Computed values

Crystal, Symmetry, Method, Remark, Result
Br1 Cl4 I1 Na2 S1, "I4, #79", SOGGA, doubtful, harmonic average of the effective mass of holes over crystal directions 0.703 m_0
Ag1 Cu2 Fr1 Se2, "C2/m, #12", r²SCAN, -, harmonic average of the effective mass of holes over crystal directions 0.633 m_0
Mg1 O3 Si1, "P2₁/m, #11", r2SCAN+rVV10, -, harmonic average of the effective mass of holes over crystal directions 4.771 m_0
O5 Sb2 Zr1, "Cmc2₁, #36", r2SCAN+D3(BJ), doubtful, harmonic average of the effective mass of holes over crystal directions 1.425 m_0
RbNaTeBr6, P312, HSE, doubtful, harmonic average of the effective mass of holes over crystal directions 4.942 m_0
F6 In2 Ti1, "C2/m, #12", GGA-PBEsol, -, "harmonic average of the effective mass of holes over crystal directions 0.686 m_0; G_Hill 6.99 GPa; Hill-averaged Young's modulus 18.25 GPa; speed of sound (longitudinal, polycrystalline) 2.453 km/s; transverse sound velocity v_t of the polycrystalline aggregate 1.296 km/s; Debye temperature from elastic constants 166.6 K"
Cd2 Mg1 Se4 Zn1, "Cm, #8", LAK, -, harmonic average of the effective mass of holes over crystal directions 0.405 m_0
La2 O6 Sn1 Ti1, "P2₁/c, #14", r²SCAN, -, harmonic average of the effective mass of holes over crystal directions 0.609 m_0
Pb6 S2 Se3 Te1, "Cm, #8", GGA-PBEsol, doubtful: the gap is so narrow that the bands may be inverted, harmonic average of the effective mass of holes over crystal directions 0.086 m_0
Rb4 Se1 Te1, "R3̄m, #166", DFT-LDA, doubtful, harmonic average of the effective mass of holes over crystal directions 2.345 m_0
SrBaZnN2, I4mm, GGA-PBEsol, -, harmonic average of the effective mass of holes over crystal directions 0.669 m_0; G_Hill 28.83 GPa; Hill-averaged Young's modulus 75.25 GPa; elastic stiffness c11 102.9 GPa; elastic stiffness c12 31.81 GPa
C1 Ca1 Cs1 F1 O3, "P6̄m2, #187", EV93, doubtful, harmonic average of the effective mass of holes over crystal directions 1.813 m_0
Ac3 H3 Li2 Na1 Sb3, "R3, #146", r²SCAN, -, harmonic average of the effective mass of holes over crystal directions 0.944 m_0; G_Hill 36.07 GPa; Hill-averaged Young's modulus 88.28 GPa; highest zone-center phonon frequency of the computed cell 812.6 cm-1; ΔE_mix vs. P3m1 LiAcSbH and P3m1 NaAcSbH 2.421 meV atom⁻¹; polycrystalline Poisson's ratio ν (Hill average) 0.224
Br3 Cl3 Ge1 Rb1 Sc1, "P1, #1", mBEEF, doubtful, harmonic average of the effective mass of holes over crystal directions 4.171 m_0
Cd8 Se1 Te7, "P4̄m2, #115", TASK, -, harmonic average of the effective mass of holes over crystal directions 0.273 m_0
Au1 Cs1 Mg1 Te2, "Cmme, #67", r2SCAN+rVV10, doubtful, harmonic average of the effective mass of holes over crystal directions 0.644 m_0
ScNbO4, C2/m, r²SCAN, doubtful, harmonic average of the effective mass of holes over crystal directions 5.706 m_0
Ag2 S2 Se2 Si1 Zn1, "C2, #5", MS-PBEl, -, harmonic average of the effective mass of holes over crystal directions 0.920 m_0; ΔE_mix vs. I4̄ Ag₂ZnSiSe₄ and I4̄ Ag₂ZnSiS₄ 5.361 meV atom⁻¹
Au1 Ba2 In1 O4, "P4/mmm, #123", LAK, doubtful, harmonic average of the effective mass of holes over crystal directions 0.663 m_0
Mg2 Te7 Zn5, "R3m, #160", GGA-PBEsol, -, harmonic average of the effective mass of holes over crystal directions 0.269 m_0; G_Hill 18.36 GPa; Hill-averaged Young's modulus 48.50 GPa; elastic stiffness c11 72.38 GPa; elastic stiffness c12 33.39 GPa
Au1 S1 Sr1 Te2 Y1, "Cmcm, #63", r²SCAN, -, harmonic average of the effective mass of holes over crystal directions 0.297 m_0
SrPbAlTaO6, F-43m, DFT-LDA, doubtful, harmonic average of the effective mass of holes over crystal directions 1.348 m_0
Bi1 Ga1 O6 W1, "P312, #149", r2SCAN+D3(BJ), -, harmonic average of the effective mass of holes over crystal directions 0.570 m_0
AuCrO2, Cmcm, r²SCAN, -, harmonic average of the effective mass of holes over crystal directions 0.752 m_0; G_Hill 58.58 GPa; Hill-averaged Young's modulus 158.6 GPa; highest zone-center phonon frequency of the computed cell 678.7 cm-1; maximum site-projected spin moment 2.562 μ_B; polycrystalline Poisson's ratio ν (Hill average) 0.354